Relaxed structures from a DFT study of the reaction H2S(g) → SH* + H* (dissociative adsorption; SH goes to the Ga atom and H to the Sb atom) at two bonded surface atoms (bare Ga and bare Sb) on clean GaSb(110)

They can include metastable forms and reference structures, such as a clean host or a free molecule. Learned potentials proposed many of the starting structures, and made any amorphous part.

A slab (Ga30H14SSb30), relaxed in r2SCAN+rVV10 with the first 24 atoms held:
75
Lattice="12.9505 0 0 0 12.2098 0 0 0 25" pbc="T T F"
H 2.158 3.586 6
H 6.475 3.586 6
H 10.792 3.586 6
H 2.158 9.691 6
H 6.475 9.691 6
H 10.792 9.691 6
H 0 0.906 6.123
H 4.317 0.906 6.123
H 8.634 0.906 6.123
H 0 7.011 6.123
H 4.317 7.011 6.123
H 8.634 7.011 6.123
Ga 0 0 7.404
Ga 4.317 0 7.404
Ga 8.634 0 7.404
Sb 2.158 4.579 7.404
Sb 6.475 4.579 7.404
Sb 10.792 4.579 7.404
Ga 0 6.105 7.404
Ga 4.317 6.105 7.404
Ga 8.634 6.105 7.404
Sb 2.158 10.684 7.404
Sb 6.475 10.684 7.404
Sb 10.792 10.684 7.404
Ga 2.157 2.972 9.52
Ga 6.478 2.973 9.521
Ga 10.792 2.973 9.519
Ga 2.162 9.072 9.514
Ga 6.471 9.072 9.514
Ga 10.793 9.074 9.517
Sb -0.001 1.447 9.574
Sb 4.319 1.45 9.573
Sb 8.635 1.447 9.572
Sb 4.317 7.544 9.574
Sb 0.002 7.551 9.576
Sb 8.634 7.551 9.576
Sb 2.157 4.473 11.714
Sb 6.479 4.473 11.713
Sb 10.795 4.472 11.711
Ga 0.001 6.009 11.705
Ga 4.318 6.001 11.696
Ga 8.636 6.006 11.704
Sb 2.162 10.586 11.699
Sb 6.475 10.586 11.699
Sb 10.793 10.58 11.709
Ga 0 12.114 11.7
Ga 4.318 12.124 11.705
Ga 8.635 12.114 11.699
Sb 0.013 1.463 13.845
Sb 4.317 1.487 13.844
Sb 8.625 1.462 13.842
Sb 4.318 7.538 13.829
Ga 10.794 2.988 13.934
Sb 0.007 7.561 13.855
Sb 8.629 7.559 13.855
Ga 2.177 9.09 13.903
Ga 6.458 9.091 13.904
Ga 10.792 9.092 13.926
Ga 2.157 3.029 13.963
Ga 6.48 3.027 13.96
Ga 0.007 5.56 15.544
Ga 8.631 5.556 15.541
Ga 4.319 11.694 15.512
Ga 8.662 11.676 15.524
Ga 12.927 11.677 15.525
Ga 4.32 5.75 15.756
Sb 2.159 10.398 16.242
Sb 6.478 10.399 16.242
Sb 2.17 4.291 16.297
Sb 6.47 4.287 16.296
Sb 10.795 4.265 16.279
Sb 10.794 10.358 16.289
H 3.344 8.13 17.418
H 5.296 8.136 17.417
S 4.323 7.26 17.805

A slab (Ga30H14SSb30), relaxed in r2SCAN+rVV10 with the first 24 atoms held:
75
Lattice="12.9505 0 0 0 12.2098 0 0 0 25" pbc="T T F"
H 2.158 3.586 6
H 6.475 3.586 6
H 10.792 3.586 6
H 2.158 9.691 6
H 6.475 9.691 6
H 10.792 9.691 6
H 0 0.906 6.123
H 4.317 0.906 6.123
H 8.634 0.906 6.123
H 0 7.011 6.123
H 4.317 7.011 6.123
H 8.634 7.011 6.123
Ga 0 0 7.404
Ga 4.317 0 7.404
Ga 8.634 0 7.404
Sb 2.158 4.579 7.404
Sb 6.475 4.579 7.404
Sb 10.792 4.579 7.404
Ga 0 6.105 7.404
Ga 4.317 6.105 7.404
Ga 8.634 6.105 7.404
Sb 2.158 10.684 7.404
Sb 6.475 10.684 7.404
Sb 10.792 10.684 7.404
Ga 2.157 2.973 9.52
Ga 6.477 2.973 9.521
Ga 10.792 2.973 9.518
Ga 2.162 9.073 9.515
Ga 6.471 9.071 9.514
Ga 10.793 9.074 9.517
Sb 0 1.448 9.573
Sb 8.635 1.447 9.572
Sb 4.318 1.45 9.573
Sb 4.317 7.544 9.576
Sb 0.002 7.55 9.576
Sb 8.634 7.551 9.575
Sb 2.157 4.473 11.715
Sb 6.479 4.474 11.713
Sb 10.795 4.472 11.711
Ga 0.002 6.009 11.706
Ga 4.317 6.002 11.7
Ga 8.637 6.006 11.703
Sb 2.16 10.587 11.7
Sb 6.475 10.586 11.698
Sb 10.795 10.58 11.707
Ga 0 12.116 11.7
Ga 4.317 12.122 11.702
Ga 8.637 12.112 11.697
Sb 0.012 1.46 13.846
Sb 4.316 1.482 13.843
Sb 8.628 1.457 13.843
Sb 4.31 7.547 13.83
Ga 10.795 2.986 13.933
Sb 0.007 7.562 13.854
Sb 8.63 7.564 13.85
Ga 2.169 9.1 13.913
Ga 6.457 9.092 13.904
Ga 10.793 9.094 13.926
Ga 2.156 3.022 13.959
Ga 6.481 3.015 13.952
Ga 0.01 5.564 15.544
Ga 8.638 5.56 15.532
Ga 4.307 11.69 15.513
Ga 8.668 11.67 15.526
Ga 12.947 11.671 15.524
Ga 4.317 5.744 15.738
Sb 6.475 10.403 16.24
Sb 2.17 4.287 16.292
Sb 6.472 4.293 16.277
Sb 10.797 4.268 16.276
Sb 2.164 10.382 16.264
Sb 10.803 10.359 16.288
H 5.178 8.236 17.396
S 4.254 7.315 17.802
H 5.169 6.605 18.491

A slab (Ga30H14SSb30), relaxed in r2SCAN+rVV10 with the first 24 atoms held:
75
Lattice="12.9505 0 0 0 12.2098 0 0 0 25" pbc="T T F"
H 2.158 3.586 6
H 6.475 3.586 6
H 10.792 3.586 6
H 2.158 9.691 6
H 6.475 9.691 6
H 10.792 9.691 6
H 0 0.906 6.123
H 4.317 0.906 6.123
H 8.634 0.906 6.123
H 0 7.011 6.123
H 4.317 7.011 6.123
H 8.634 7.011 6.123
Ga 0 0 7.404
Ga 4.317 0 7.404
Ga 8.634 0 7.404
Sb 2.158 4.579 7.404
Sb 6.475 4.579 7.404
Sb 10.792 4.579 7.404
Ga 0 6.105 7.404
Ga 4.317 6.105 7.404
Ga 8.634 6.105 7.404
Sb 2.158 10.684 7.404
Sb 6.475 10.684 7.404
Sb 10.792 10.684 7.404
Ga 2.157 2.974 9.521
Ga 6.476 2.974 9.521
Ga 10.792 2.974 9.519
Ga 2.161 9.076 9.518
Ga 6.472 9.076 9.518
Ga 10.792 9.076 9.518
Sb -0.001 1.448 9.573
Sb 4.316 1.449 9.575
Sb 8.634 1.449 9.573
Sb 4.316 7.548 9.574
Sb 0.001 7.551 9.576
Sb 8.633 7.552 9.576
Sb 2.158 4.475 11.714
Sb 6.475 4.474 11.713
Sb 10.791 4.477 11.71
Ga 0 6.009 11.705
Ga 4.316 6.006 11.698
Ga 8.632 6.009 11.704
Sb 2.159 10.586 11.705
Sb 6.474 10.589 11.703
Sb 10.793 10.583 11.707
Ga 0.001 12.117 11.701
Ga 4.316 12.124 11.708
Ga 8.635 12.116 11.698
Sb 0.005 1.463 13.846
Sb 8.628 1.455 13.847
Sb 0.003 7.567 13.849
Sb 4.317 7.551 13.827
Sb 8.629 7.566 13.85
Sb 4.315 1.469 13.859
Ga 6.479 3.007 13.945
Ga 10.79 2.991 13.929
Ga 2.171 9.099 13.919
Ga 6.461 9.099 13.914
Ga 10.791 9.102 13.926
Ga 2.156 3.014 13.952
Ga 0 5.569 15.535
Ga 8.636 5.565 15.531
Ga 4.309 11.668 15.53
Ga 8.639 11.664 15.524
Ga 12.937 11.671 15.52
Ga 4.326 5.73 15.715
Sb 2.166 4.298 16.282
Sb 6.475 4.284 16.277
Sb 10.794 4.271 16.277
Sb 2.145 10.379 16.271
Sb 6.473 10.376 16.267
Sb 10.79 10.368 16.285
S 4.343 7.355 17.811
H 5.466 6.845 18.352
H 3.557 6.549 18.553
